1. Hf2SiAsTe2 (P-4m2, No. 115): r2SCAN+rVV10 elastic constant (C11) 170 GPa, elastic constant (C12) 39.1 GPa, elastic constant (C13) 21.7 GPa, elastic constant (C33) 46.6 GPa, elastic constant (C44) 22.0 GPa, elastic constant (C66) 67.9 GPa
2. Mg2Zn2In (Cmmm, No. 65): r2SCAN meta-GGA states at the Fermi level 0.32 per eV per atom